Computed values

compound & system & functional & remark & result \\
\hline
amorphous SiO$_2$ film surface with an areal OH density of 4.1/nm² & reaction O-H* + Si2H6 → O-SiH2(SiH3)* + H2, 10 Pa gas pressure, 1.45 nm² cell & transition-state theory on ωB97M-V//r²SCAN+rVV10 & r2SCAN+rVV10 missed its lab check on sticking probabilities; one patch of a glass that a learned potential made; the slab has a lower form & log10 of the net rate per site in s⁻¹ at 150 °C, ignoring competing reactions -14.6; log10 of the net rate per site in s⁻¹ at 250 °C, ignoring competing reactions -11.9; log10 of the net rate per site in s⁻¹ at 350 °C, ignoring competing reactions -10.0; log10 of the net rate per site in s⁻¹ at 450 °C, ignoring competing reactions -8.7 \\
amorphous Si$_3$N$_4$ with 4.3×10¹⁴ cm⁻² NH$_2$ and 4.3×10¹⁴ cm⁻² NH & reaction N-H* + MoCl5 → N-MoCl4* + HCl at a full inhibitor layer of trichloro(propyl)silane (bound by Si(nPr)Cl3 + H* → SiC3H7Cl2* + HCl; 2.6 per nm²), less one molecule per cell,, 10 Pa gas pressure, 1.16 nm² cell & transition-state theory on r²SCAN+rVV10 & not checked against measurements; from a constrained structure, not a true saddle; its edge-sharing tetrahedra may be unusually reactive; one patch of a glass that a learned potential made; the separated products may be too high; the slab has a lower form; with estimated vibrations & log10 of the net rate per site in s⁻¹ at 250 °C, ignoring competing reactions -6.5; log10 of the net rate per site in s⁻¹ at 400 °C, ignoring competing reactions -5.5; log10 of the net rate per site in s⁻¹ at 550 °C, ignoring competing reactions -4.9 \\